DFT results

amorphous In-Zn-O with In:Zn = 1:1, defect-free / HSE06 ΔSCF on r2SCAN geometries (remark: such values missed their lab check; a learned potential made the glass) / change in the average core-level binding-energy difference O 1s minus In 3d from crystalline In2O3, average of 7 quenched samples -0.09 eV / Δ⟨BE(O 1s) − BE(In 3d)⟩ vs crystalline In2O3, min over 7 quenched samples -0.16 eV / Δ⟨BE(O 1s) − BE(In 3d)⟩ vs crystalline In2O3, max over 7 quenched samples -0.01 eV / 1σ variation of the shift in mean ΔBE(O 1s − In 3d) across 7 quenched models 0.06 eV / change in the average core-level binding-energy difference O 1s minus Zn 2p from crystalline ZnO, average of 7 quenched samples -0.49 eV / Δ⟨BE(O 1s) − BE(Zn 2p)⟩ vs crystalline ZnO, min over 7 quenched samples -0.55 eV